| crystal | symmetry | functional | result |
|---|---|---|---|
| FeCo3Ga2 | P4/mmm, #123 | r2SCAN | nearest neighbours (Fe–Co) 2.45 Å; nearest neighbours (Co–Ga) 2.48 Å |
| RbGdF4 | P4/mmm, #123 | r2SCAN | hole mass (in the ab plane) 1.9 m_e |